Calculated properties

Q: What does r2SCAN meta-GGA give for LiMgCd6 (P-6m2, #187)?
A: The interband ε_2 averaged over 800–2500 nm is 60.

Q: What does r2SCAN meta-GGA give for MoRu3 (Imm2, #44)?
A: The interband ε_2 averaged over 800–2500 nm is 60.

Q: What does r2SCAN meta-GGA give for Chevrel-phase PrMo6S8?
A: The interband ε_2 averaged over 800–2500 nm is 3.1.

Q: What does r2SCAN+rVV10 give for TiTeS (P21/m)?
A: The interband ε_2 averaged over 800–2500 nm is 21.

Task: estimate the r2SCAN meta-GGA result for TmFe6Sn6 (P6/mmm, #191).
Answer: interband ε_2 averaged over 800–2500 nm 36

Task: estimate the r2SCAN meta-GGA result for Ta3Ru4Zn (P4/mmm, #123).
Answer: interband ε_2 averaged over 800–2500 nm 25

Task: estimate the r2SCAN meta-GGA result for Ca2Au17 (R-3m, #166).
Answer: interband ε_2 averaged over 800–2500 nm 44

Task: estimate the r2SCAN meta-GGA result for LaAu2Ge2 (I4/mmm, #139).
Answer: interband ε_2 averaged over 800–2500 nm 25